First-principles data

With DFT-PBEsol, we obtain for ordered Hf<sub>0.5</sub>Zr<sub>0.5</sub>Se<sub>2</sub> (#119) (-1.5% uniaxial strain along [001]) a volume of 25 Å³ per atom.